DFT results

hexagonal Fe<sub>5</sub>Mn (P6/mmm) was studied in r2SCAN meta-GGA, where its density equals 6.74 g/cm3, its signed distance to the hull of all other phases (positive above) equals 313 meV/atom, its cohesion energy equals 4.11 eV atom⁻¹ and its DOS(E<sub>F</sub>) equals 1.03 per eV per atom.

TiTcO4 (I41md) was studied in HSE06 hybrid DFT, where its HSE06-calculated average altermagnetic (AM) splitting of opposite-spin bands equals 0.163 eV.

Within r2SCAN meta-GGA, hexagonal thorium(IV) selenide (ThSe<sub>2</sub>) (P-62m) is found to have a formation energy from the elements of -2.01 eV atom⁻¹.

Within r2SCAN meta-GGA, Sr3ScInSb4 (Pnnm) is found to have a density of 5.01 g/cm3, a signed distance to the hull of all other phases (positive above) of 39 meV/atom and a cohesion energy of 3.49 eV atom⁻¹.

monoclinic Al<sub>9</sub>Mn<sub>2</sub> (C2/m) was studied in r2SCAN meta-GGA, where its magnetization M equals 0.00 μB per atom.

Within r2SCAN+rVV10, triclinic BiGa<sub>5</sub>P<sub>4</sub> (P1) is found to have an average volume per atom of 21.1 Å3/atom.

Measurements on MgAl2O4 (spinel, Fd-3m) find a formation enthalpy of -549.5 kcal/mol (298.15 K, activity-corrected Al-Mg melt equilibrium). orthorhombic magnesium aluminium oxide (MgAl<sub>2</sub>O<sub>4</sub>) (Pmn2<sub>1</sub>) was studied in r2SCAN meta-GGA, where its formation energy from the elements equals -3.11 eV atom⁻¹.

Within r2SCAN meta-GGA, orthorhombic BaCu<sub>4</sub>N<sub>2</sub> (Cmmm) is found to have a formation energy from the elements of -0.10 eV atom⁻¹.

A (0001) slab of rhombohedral BiInSe<sub>2</sub> (R-3m) was studied in r2SCAN+rVV10, where its surface energy equals 0.33 J/m².

Within r2SCAN meta-GGA, orthorhombic Cr<sub>6</sub>Ge<sub>6</sub>MgTi<sub>5</sub> (Amm2) is found to have a magnetization M of 0.66 μB per atom.

Within r2SCAN meta-GGA, orthorhombic Co<sub>5</sub>Ga<sub>6</sub> (Immm) is found to have a K<sub>0</sub> of 153 GPa.

Sb2SiS6 (P-1) was studied in r2SCAN+rVV10, where its density equals 3.35 g/cm3, its signed distance to the hull of all other phases (positive above) equals 46 meV/atom and its cohesion energy equals 3.59 eV atom⁻¹.

orthorhombic Al<sub>2</sub>B<sub>2</sub>Ga<sub>2</sub>Mn<sub>4</sub>Mo<sub>2</sub>Zn<sub>3</sub> (Cmmm) was studied in r2SCAN meta-GGA, where its average volume per atom equals 13.2 Å3/atom.

tetragonal AlMnO<sub>6</sub>Ta (P4<sub>2</sub>nm) was studied in HSE06 hybrid DFT, where its average volume per atom equals 9.9 Å3/atom.

Within GGA-PBEsol, tetragonal MnN<sub>2</sub>Ni (I-42d) is found to have a formation energy from the elements of -0.19 eV atom⁻¹.

Within r2SCAN+rVV10, monoclinic Mg<sub>2</sub>Sc<sub>2</sub>Te<sub>5</sub> (C2/m) is found to have an average volume per atom of 28.4 Å3/atom.